DFT results

r2SCAN run on Hf2Nb4C3As3 in C2/c finished: intraband plasma frequency = 3.07 eV, root-mean-square Fermi velocity = 4.69 ×10⁵ m/s, ρ_0λ product = 25.7 ×10⁻¹⁶ Ω m², minimum unscreened plasma frequency = 2.83 eV, Drude plasma energy (maximum over directions) = 3.20 eV, ρ × λ (best axis) = 23.3 ×10⁻¹⁶ Ω m²
r2SCAN run on Ni4Ca2Ge3As in P4mm, no. 99 finished: intraband plasma frequency = 4.63 eV, root-mean-square Fermi velocity = 4.76 ×10⁵ m/s, ρ_0λ product = 11.6 ×10⁻¹⁶ Ω m², minimum unscreened plasma frequency = 4.44 eV, Drude plasma energy (maximum over directions) = 4.72 eV, ρ × λ (best axis) = 10.4 ×10⁻¹⁶ Ω m²
r2SCAN run on AlFe4Nb in F-43m, no. 216 finished: intraband plasma frequency = 3.10 eV, root-mean-square Fermi velocity = 3.14 ×10⁵ m/s, ρ_0λ product = 17.3 ×10⁻¹⁶ Ω m², current spin polarization = 8 %
r2SCAN run on Ru2CoHfC in P4/mmm, no. 123 finished: intraband plasma frequency = 2.91 eV, root-mean-square Fermi velocity = 4.03 ×10⁵ m/s, ρ_0λ product = 24.7 ×10⁻¹⁶ Ω m², minimum unscreened plasma frequency = 2.59 eV, Drude plasma energy (maximum over directions) = 3.05 eV, ρ × λ (best axis) = 22.4 ×10⁻¹⁶ Ω m²
r2SCAN run on PtLaCa2O6 in P2_1/c, no. 14 finished: intraband plasma frequency = 0.50 eV, root-mean-square Fermi velocity = 0.71 ×10⁵ m/s, ρ_0λ product = 156 ×10⁻¹⁶ Ω m², minimum unscreened plasma frequency = 0.43 eV, Drude plasma energy (maximum over directions) = 0.53 eV, ρ × λ (best axis) = 135 ×10⁻¹⁶ Ω m²
r2SCAN run on Ru9WV2 in R3m, no. 160 finished: intraband plasma frequency = 4.17 eV, root-mean-square Fermi velocity = 2.91 ×10⁵ m/s, ρ_0λ product = 9.48 ×10⁻¹⁶ Ω m², minimum unscreened plasma frequency = 4.08 eV, Drude plasma energy (maximum over directions) = 4.21 eV, ρ × λ (best axis) = 9.33 ×10⁻¹⁶ Ω m²
r2SCAN run on ZnIrRu in I4mm, no. 107 finished: intraband plasma frequency = 4.97 eV, root-mean-square Fermi velocity = 4.32 ×10⁵ m/s, ρ_0λ product = 9.86 ×10⁻¹⁶ Ω m², minimum unscreened plasma frequency = 4.10 eV, Drude plasma energy (maximum over directions) = 5.36 eV, ρ × λ (best axis) = 8.45 ×10⁻¹⁶ Ω m²
r2SCAN run on Ti6Zn7 in R-3m finished: intraband plasma frequency = 2.80 eV, root-mean-square Fermi velocity = 2.77 ×10⁵ m/s, ρ_0λ product = 19.1 ×10⁻¹⁶ Ω m², minimum unscreened plasma frequency = 1.42 eV, Drude plasma energy (maximum over directions) = 3.28 eV, ρ × λ (best axis) = 14.4 ×10⁻¹⁶ Ω m²
r2SCAN run on Mn21V2C6 in P1, no. 1 finished: intraband plasma frequency = 0.91 eV, root-mean-square Fermi velocity = 0.85 ×10⁵ m/s, ρ_0λ product = 54.4 ×10⁻¹⁶ Ω m², minimum unscreened plasma frequency = 0.81 eV, Drude plasma energy (maximum over directions) = 1.02 eV, ρ × λ (best axis) = 45.8 ×10⁻¹⁶ Ω m²
r2SCAN run on Fe4WNb in P-3m1, no. 164 finished: intraband plasma frequency = 2.63 eV, root-mean-square Fermi velocity = 2.10 ×10⁵ m/s, ρ_0λ product = 16.5 ×10⁻¹⁶ Ω m², minimum unscreened plasma frequency = 2.26 eV, Drude plasma energy (maximum over directions) = 2.80 eV, ρ × λ (best axis) = 14.8 ×10⁻¹⁶ Ω m²
r2SCAN run on Lu2CH2 in P-3m1, no. 164 finished: intraband plasma frequency = 1.90 eV, root-mean-square Fermi velocity = 4.63 ×10⁵ m/s, ρ_0λ product = 69.0 ×10⁻¹⁶ Ω m², minimum unscreened plasma frequency = 1.77 eV, Drude plasma energy (maximum over directions) = 2.14 eV, ρ × λ (best axis) = 54.3 ×10⁻¹⁶ Ω m²
r2SCAN run on SnYBa in P4/nmm, no. 129 finished: intraband plasma frequency = 0.73 eV, root-mean-square Fermi velocity = 2.97 ×10⁵ m/s, ρ_0λ product = 292 ×10⁻¹⁶ Ω m², minimum unscreened plasma frequency = 0.24 eV, Drude plasma energy (maximum over directions) = 0.88 eV, ρ × λ (best axis) = 202 ×10⁻¹⁶ Ω m²
r2SCAN run on Fe2La2Si2B in C2/m, no. 12 finished: intraband plasma frequency = 1.79 eV, root-mean-square Fermi velocity = 2.55 ×10⁵ m/s, ρ_0λ product = 42.9 ×10⁻¹⁶ Ω m², minimum unscreened plasma frequency = 1.00 eV, Drude plasma energy (maximum over directions) = 2.33 eV, ρ × λ (best axis) = 26.7 ×10⁻¹⁶ Ω m²
r2SCAN run on InCo4Ti5 in P4/mmm, no. 123 finished: intraband plasma frequency = 3.06 eV, root-mean-square Fermi velocity = 3.09 ×10⁵ m/s, ρ_0λ product = 17.8 ×10⁻¹⁶ Ω m², minimum unscreened plasma frequency = 2.33 eV, Drude plasma energy (maximum over directions) = 3.37 eV, ρ × λ (best axis) = 14.4 ×10⁻¹⁶ Ω m²
r2SCAN run on Ce4NaN5 in C2/m, no. 12 finished: intraband plasma frequency = 1.07 eV, root-mean-square Fermi velocity = 0.87 ×10⁵ m/s, ρ_0λ product = 44.5 ×10⁻¹⁶ Ω m², minimum unscreened plasma frequency = 0.43 eV, Drude plasma energy (maximum over directions) = 1.32 eV, ρ × λ (best axis) = 29.2 ×10⁻¹⁶ Ω m²
r2SCAN run on RuY3 in Cmcm, no. 63 finished: intraband plasma frequency = 2.61 eV, root-mean-square Fermi velocity = 2.68 ×10⁵ m/s, ρ_0λ product = 20.8 ×10⁻¹⁶ Ω m², minimum unscreened plasma frequency = 2.06 eV, Drude plasma energy (maximum over directions) = 3.11 eV, ρ × λ (best axis) = 14.7 ×10⁻¹⁶ Ω m²
r2SCAN run on NiTiZr in P4/nmm, no. 129 finished: intraband plasma frequency = 2.76 eV, root-mean-square Fermi velocity = 3.24 ×10⁵ m/s, ρ_0λ product = 23.7 ×10⁻¹⁶ Ω m², minimum unscreened plasma frequency = 2.56 eV, Drude plasma energy (maximum over directions) = 3.11 eV, ρ × λ (best axis) = 20.1 ×10⁻¹⁶ Ω m²
r2SCAN run on Sc2AsP in P63/mmc finished: intraband plasma frequency = 2.35 eV, root-mean-square Fermi velocity = 5.84 ×10⁵ m/s, ρ_0λ product = 53.6 ×10⁻¹⁶ Ω m², minimum unscreened plasma frequency = 2.08 eV, Drude plasma energy (maximum over directions) = 2.48 eV, ρ × λ (best axis) = 48.3 ×10⁻¹⁶ Ω m²
r2SCAN run on GaCu2Hf2 in P4/mbm, no. 127 finished: intraband plasma frequency = 3.57 eV, root-mean-square Fermi velocity = 4.03 ×10⁵ m/s, ρ_0λ product = 16.3 ×10⁻¹⁶ Ω m², minimum unscreened plasma frequency = 2.76 eV, Drude plasma energy (maximum over directions) = 4.79 eV, ρ × λ (best axis) = 9.13 ×10⁻¹⁶ Ω m²
r2SCAN run on Ca3Ni4Si4 in Immm finished: intraband plasma frequency = 3.94 eV, root-mean-square Fermi velocity = 4.80 ×10⁵ m/s, ρ_0λ product = 15.8 ×10⁻¹⁶ Ω m², minimum unscreened plasma frequency = 2.61 eV, Drude plasma energy (maximum over directions) = 4.84 eV, ρ × λ (best axis) = 10.9 ×10⁻¹⁶ Ω m²
r2SCAN run on PaNa4O5 in I4/m, no. 87 finished: intraband plasma frequency = 1.08 eV, root-mean-square Fermi velocity = 1.01 ×10⁵ m/s, ρ_0λ product = 47.7 ×10⁻¹⁶ Ω m², current spin polarization = -100 %
r2SCAN run on Zn3Pd3Si in R-3m, no. 166 finished: intraband plasma frequency = 5.74 eV, root-mean-square Fermi velocity = 7.43 ×10⁵ m/s, ρ_0λ product = 11.9 ×10⁻¹⁶ Ω m², minimum unscreened plasma frequency = 5.63 eV, Drude plasma energy (maximum over directions) = 5.96 eV, ρ × λ (best axis) = 11.1 ×10⁻¹⁶ Ω m²
r2SCAN run on GaInAu6Sr2 in C2/m, no. 12 finished: intraband plasma frequency = 4.12 eV, root-mean-square Fermi velocity = 6.37 ×10⁵ m/s, ρ_0λ product = 20.1 ×10⁻¹⁶ Ω m², minimum unscreened plasma frequency = 2.87 eV, Drude plasma energy (maximum over directions) = 4.87 eV, ρ × λ (best axis) = 15.1 ×10⁻¹⁶ Ω m²
r2SCAN run on OsFeRbP2 in I-4m2, no. 119 finished: intraband plasma frequency = 2.29 eV, root-mean-square Fermi velocity = 2.76 ×10⁵ m/s, ρ_0λ product = 28.3 ×10⁻¹⁶ Ω m², minimum unscreened plasma frequency = 0.56 eV, Drude plasma energy (maximum over directions) = 2.77 eV, ρ × λ (best axis) = 19.4 ×10⁻¹⁶ Ω m²